When Sb_Hf in ordered Hf0.5Zr0.5O2 (Pc) (net magnetization 1 μB (q = -4), 0 μB (q = -5)) is calculated with r2SCAN (remark: one charge is never the lowest (negative U); the same atoms are lower as another defect; an unsure charge correction; such energies were too low in their lab check), the vertical optical transition energy for electron ionization at q = -5 is 1.53 eV.
When Al on Si's site next to interstitial H in HfSiO4 (I41/amd) (charge +1, spin 1/2, about C1 symmetry, nucleus: H with 1 O at 0.98 Å and 1 Hf at 2.51 Å, part of the defect, 2.52 Å from the atom with the most spin) is calculated with HSE06, the ¹H isotropic hyperfine coupling constant is 0.47 MHz, the axial component b of the ¹H hyperfine tensor (with A∥ = a + 2b) is 3.78 MHz and the site spin magnetisation (Voronoi-cell integration) is 0.000 electrons.